## a parallel bilayer of GaSe-type InS sliding from AbbA BccB to AbbA CaaC stacking, sites lettered from the bottom, anions in capitals
r²SCAN+rVV10 results
remark: not checked against measurements
change in the electrostatic potential step (top vacuum minus bottom vacuum): -34.3 mV
reversible 2D polarisation P⊥ (half the absolute change in perpendicular dipole moment per unit area): 0.152 pC/m
interlayer BE: 15.12 meV/Å²
sliding activation barrier Ea: 19.38 meV per unit cell
lateral sliding barrier divided by the in-plane cell area: 1.505 meV/Å²
interlayer shear strength: 341 MPa